Simulation summary

PBE0@PBE predicts that Sb2S3 (antimony trisulfide) (space group Pnma, No. 62) has a computed direct band gap of 2.347 eV. As measured, Sb2S3 (Pnma) has a smallest direct gap of 1.72 eV (single crystal, direct, optical absorption). DFT (r2SCAN) predicts that a (010) film of CoNiSi2 (about 12 Å thick (on the ordered crystal's own axes), with Ru for the outermost Co) has a work function of 4.17 eV.